Simulation summary

With HSEsol+SOC, we obtain for Ca$_2$Zn$_3$La [No. 123] an electronic density of states near the Fermi level (within about 0.2 eV) of 0.676 states/eV per atom.